Task: estimate the vdW-DF result for neutral antisite tin on the silver sublattice (Sn_Ag) in AgSn4Sb5 (I4/mmm) (50-atom supercell, elemental reference states) (remark: doubtful: it includes the strain energy of another functional's geometry).
Answer: E_f -0.16 eV

Q: What does PBEsol give for a neutral native selenium interstitial (Se_i) in MgScSe2 (P-3m1) (supercell size: 36 atoms)?
A: The electronic DOS in a window of about ±0.4 eV centered on the Fermi energy is 0.270 states/eV per atom.

Task: estimate the SOGGA result for a (010)-oriented Cd2Hg3S3Se2 surface (Imm2) (d_slab = 8.5 Å).
Answer: electron affinity (EA) 4.60 eV

Task: estimate the r2SCAN result for a substitutional tungsten impurity at the vanadium site (W_V) in NaCaVO4 (Cmcm) (1 of 4 replaced).
Answer: total spin magnetic moment of the cell 1 μB and largest local magnetic moment (spin contribution) 0.282 μB

Q: What does SevenNet-l3i5 (machine-learned potential) give for a substitutional aluminum impurity at the nickel site (Al_Ni) in Ni2Si3 (P6_3/mmc) (1 of 12 replaced)?
A: The energy of substitution is 1.67 eV.

Task: estimate the B1WC result for neutral argon in an interstitial position (Ar_i) in InAlSe2 (Cc) (supercell size: 32 atoms).
Answer: theoretical width of the largest electronic gap close to EF 1.027 eV and theoretical E_LUMO − E_HOMO 1.027 eV

Task: estimate the PBEsol result for the (11-20) surface of Ti2Ru4PtAl3 (R3m) (8.5 Å film).
Answer: surface energy 2.61 J/m²

Q: What does HSE12s give for Cd substituting for Sn (site 3 of 3) in Sr2MgPt2Sn3 (Cm) (1 in 12)?
A: The electronic DOS in a window of about ±0.4 eV centered on the Fermi energy is 0.355 states/eV per atom.